Be₂N₃P (Cc); derived from the RPA on formation and cohesion (on PBEsol's orbitals); ΔE_f per N atom (RPA): -2.15 eV
chalcopyrite-type LiN₂P; derived from the RPA on formation and cohesion (on PBEsol's orbitals); ΔE_f per N atom (RPA): -1.64 eV
NSi (P3̄m1); derived from the RPA on formation and cohesion (on PBEsol's orbitals); ΔE_f per N atom (RPA): -1.38 eV
SrMg2Al2N4 (Cm); derived from the RPA on formation and cohesion (on PBEsol's orbitals); ΔE_f per N atom (RPA): -2.68 eV
MgN₄Nb₂ (Cc); derived from the RPA on formation and cohesion (on PBEsol's orbitals); ΔE_f per N atom (RPA): -1.60 eV
Li2SrCu2N2 (I41/amd); derived from the RPA on formation and cohesion (on PBEsol's orbitals); ΔE_f per N atom (RPA): -1.34 eV
Mg₂N₃V (Cmc2₁); derived from the RPA on formation and cohesion (on PBEsol's orbitals); ΔE_f per N atom (RPA): -1.93 eV
Zn2VN3 (Cmc21); derived from the RPA on formation and cohesion (on PBEsol's orbitals); ΔE_f per N atom (RPA): -0.77 eV
GeNRu₂Sr₂ (Immm); derived from the RPA on formation and cohesion (on PBEsol's orbitals); ΔE_f per N atom (RPA): -2.34 eV